{"compound": "layered LiRhO2", "method": "AFQMC on cohesion (against r2SCAN)", "change in cohesive energy on going from DFT to auxiliary-field QMC [eV per atom]": 0.07}
{"compound": "ZrNF", "space_group": "P2_1/c, No. 14", "method": "AFQMC on cohesion (against r2SCAN)", "change in cohesive energy on going from DFT to auxiliary-field QMC [eV per atom]": 0.16}
{"compound": "BaMg2O3", "space_group": "P-3m1", "method": "AFQMC on cohesion (against r2SCAN)", "change in cohesive energy on going from DFT to auxiliary-field QMC [eV per atom]": -0.07}
{"compound": "AlHS", "space_group": "Pnnm, No. 58", "method": "AFQMC on cohesion (against r2SCAN+rVV10)", "change in cohesive energy on going from DFT to auxiliary-field QMC [eV per atom]": -0.03}
{"compound": "KGeON", "space_group": "Pca2_1, No. 29", "method": "AFQMC on cohesion (against r2SCAN)", "change in cohesive energy on going from DFT to auxiliary-field QMC [eV per atom]": 0.05}
{"compound": "AgAl3As2Te2", "space_group": "P-4m2, No. 115", "method": "AFQMC on cohesion (against r2SCAN+rVV10)", "change in cohesive energy on going from DFT to auxiliary-field QMC [eV per atom]": -0.11}
{"compound": "chalcopyrite AgGaSe2", "method": "AFQMC on cohesion (against r2SCAN)", "change in cohesive energy on going from DFT to auxiliary-field QMC [eV per atom]": 0.08}
{"compound": "ZnIn2SnP4", "space_group": "I-42m, No. 121", "method": "AFQMC on cohesion (against r2SCAN)", "change in cohesive energy on going from DFT to auxiliary-field QMC [eV per atom]": 0.10}
{"compound": "KBaP", "space_group": "F-43m, No. 216", "method": "AFQMC on cohesion (against r2SCAN)", "change in cohesive energy on going from DFT to auxiliary-field QMC [eV per atom]": -0.06}
{"compound": "Mg6SiO8", "space_group": "Fm-3m, No. 225", "method": "AFQMC on cohesion (against r2SCAN)", "change in cohesive energy on going from DFT to auxiliary-field QMC [eV per atom]": -0.02}
{"compound": "Li3SeF", "space_group": "Pm-3m", "method": "AFQMC on cohesion (against r2SCAN)", "change in cohesive energy on going from DFT to auxiliary-field QMC [eV per atom]": 0.08}
{"compound": "MgAl2SiN4", "space_group": "Pmn2_1, No. 31", "method": "AFQMC on cohesion (against r2SCAN)", "change in cohesive energy on going from DFT to auxiliary-field QMC [eV per atom]": 0.03}
{"compound": "Li2Al2SiO6", "space_group": "C222, No. 21", "method": "AFQMC on cohesion (against r2SCAN)", "change in cohesive energy on going from DFT to auxiliary-field QMC [eV per atom]": 0.01}
{"compound": "Rb2KAsF6", "space_group": "Fm-3m, No. 225", "method": "AFQMC on cohesion (against r2SCAN)", "change in cohesive energy on going from DFT to auxiliary-field QMC [eV per atom]": 0.00}
{"compound": "SnO2", "space_group": "I-42d, No. 122", "method": "AFQMC on cohesion (against r2SCAN)", "change in cohesive energy on going from DFT to auxiliary-field QMC [eV per atom]": 0.09}
{"compound": "GaAs", "method": "AFQMC on cohesion (against r2SCAN+rVV10)", "change in cohesive energy on going from DFT to auxiliary-field QMC [eV per atom]": -0.10}
{"compound": "LiPN2", "space_group": "I-42d, No. 122", "method": "AFQMC on cohesion (against r2SCAN)", "change in cohesive energy on going from DFT to auxiliary-field QMC [eV per atom]": 0.04}
{"compound": "AgZnGaS3", "space_group": "Cm, No. 8", "method": "AFQMC on cohesion (against r2SCAN+rVV10)", "change in cohesive energy on going from DFT to auxiliary-field QMC [eV per atom]": -0.10}
{"compound": "SrSi6N8", "space_group": "Imm2, No. 44", "method": "AFQMC on cohesion (against r2SCAN)", "change in cohesive energy on going from DFT to auxiliary-field QMC [eV per atom]": 0.06}
{"compound": "Ag2HgSiTe4", "space_group": "I-42m, No. 121", "method": "AFQMC on cohesion (against r2SCAN)", "change in cohesive energy on going from DFT to auxiliary-field QMC [eV per atom]": 0.06}
{"compound": "antiperovskite Na3OCl", "method": "AFQMC on cohesion (against r2SCAN)", "change in cohesive energy on going from DFT to auxiliary-field QMC [eV per atom]": 0.05}
{"compound": "HgZnSe2", "space_group": "R3m", "method": "AFQMC on cohesion (against r2SCAN+rVV10)", "change in cohesive energy on going from DFT to auxiliary-field QMC [eV per atom]": -0.13}
{"compound": "CaBeO2", "space_group": "I-42d, No. 122", "method": "AFQMC on cohesion (against r2SCAN)", "change in cohesive energy on going from DFT to auxiliary-field QMC [eV per atom]": -0.15}
{"compound": "spinel Na2MoO4", "method": "AFQMC on cohesion (against r2SCAN)", "change in cohesive energy on going from DFT to auxiliary-field QMC [eV per atom]": 0.00}
{"compound": "MgAl2S4", "space_group": "I-4, No. 82", "method": "AFQMC on cohesion (against r2SCAN+rVV10)", "change in cohesive energy on going from DFT to auxiliary-field QMC [eV per atom]": -0.06}
{"compound": "AlSiCN", "space_group": "P3m1, No. 156", "method": "AFQMC on cohesion (against r2SCAN)", "change in cohesive energy on going from DFT to auxiliary-field QMC [eV per atom]": 0.04}
{"compound": "Cs2HgSnSe4", "space_group": "I-42m, No. 121", "method": "AFQMC on cohesion (against r2SCAN)", "change in cohesive energy on going from DFT to auxiliary-field QMC [eV per atom]": 0.07}
{"compound": "Ga3SiCN3", "space_group": "Pm, No. 6", "method": "AFQMC on cohesion (against r2SCAN)", "change in cohesive energy on going from DFT to auxiliary-field QMC [eV per atom]": 0.10}
{"compound": "Li2BeGeS4", "space_group": "I-42m, No. 121", "method": "AFQMC on cohesion (against r2SCAN)", "change in cohesive energy on going from DFT to auxiliary-field QMC [eV per atom]": 0.07}
{"compound": "chalcopyrite MgGeAs2", "method": "AFQMC on cohesion (against r2SCAN)", "change in cohesive energy on going from DFT to auxiliary-field QMC [eV per atom]": 0.03}
{"compound": "NaAl(CO3)(OH)2", "space_group": "Imma, No. 74", "method": "AFQMC on cohesion (against r2SCAN)", "change in cohesive energy on going from DFT to auxiliary-field QMC [eV per atom]": -0.03}
{"compound": "delafossite YCuO2", "space_group": "R-3m, No. 166", "method": "AFQMC on cohesion (against r2SCAN)", "change in cohesive energy on going from DFT to auxiliary-field QMC [eV per atom]": 0.00}